aqueous cleavage of the Si-Si bond of SiH2-SiH2 in the ring SiH2(SiH2)4 (a cluster model of amorphous silicon) by HF, direct mechanism with no adduct intermediate, 3 additional explicit waters, etchant concentration 1 mol/L by ωB97M-V/SMD//B3LYP-D4 (remark: this method missed its lab check; the change with temperature is unreliable) → ΔG‡ at 80 °C (maximum rise in G from the reactants or any prior minimum) 113.1 kJ mol⁻¹, base-10 logarithm of the per-bond Eyring rate in s⁻¹ at 80 °C and an etchant concentration of 1 mol L⁻¹ -3.9